Computed values

crystal & space group & case & theory & remark & result \\
\hline
Mg$_{3}$Hg$_{3}$Se$_{5}$Te & P3m1, no. 156 & - & r2SCAN meta-GGA & without LO-TO splitting & top optical phonon 299 cm-1 \\
NbWCo$_{4}$ & F$\bar{4}$3m, no. 216 & - & MACE-MPA-0 (machine-learned potential) & - & energy of formation -0.06 eV/atom \\
Nb$_{3}$P$_{4}$ & Immm, no. 71 & - & r2SCAN meta-GGA & - & density of states within about 0.2 eV of the Fermi level 0.411 states/eV per atom \\
FeRu$_{2}$Ga & Fm$\bar{3}$m, no. 225 & at 6 GPa & DFT (PBEsol) & - & net moment 0.75 μB/atom \\
InGa$_{5}$AsSb$_{5}$ & P3m1, no. 156 & - & DFT (PBEsol) & - & volume 28.6 Å³/atom \\
LiFeHfSnO$_{6}$ & R3, no. 146 & - & PET-OMat-S (machine-learned potential) & not the ground state & bulk modulus 132 GPa \\
Fe$_{3}$Cu & Pmm2, no. 25 & - & DFT-LDA & doubtful & calculated band gap 0.00 eV \\
LaFe2Ga & P63/mmc & no spin & DFT (PBEsol) & - & density of states within about 0.4 eV of the Fermi level 1.273 states/eV per atom; energy relative to the ferromagnetic start 80.67 meV per Fe atom \\
rock-salt yttrium monotelluride & - & - & r2SCAN meta-GGA & - & density of states within about 0.2 eV of the Fermi level 0.569 states/eV per atom; mean Fermi velocity 8.007 10⁵ m/s; shear modulus (Hill average) 25.92 GPa; Young's modulus (Hill average) 68.83 GPa; elastic constant C11 165.8 GPa; elastic constant C12 16.91 GPa \\
Mg$_{3}$Lu$_{4}$Al & P4/mmm, no. 123 & - & DFT (PBEsol) & - & energy of formation -0.12 eV/atom \\
ordered In$_{0.5}$Al$_{0.5}$As & P3m1, no. 156 & - & r2SCAN meta-GGA & - & mean electron mass 0.08 m_e \\
CdZrN2 & P3m1 & - & DFT (PBEsol) & - & elastic constant C13 99.43 GPa; elastic constant C33 323.6 GPa; elastic constant C44 23.95 GPa; Poisson's ratio (Hill average) 0.351; longitudinal speed of sound in a polycrystal 5.992 km/s; transverse speed of sound in a polycrystal 2.874 km/s \\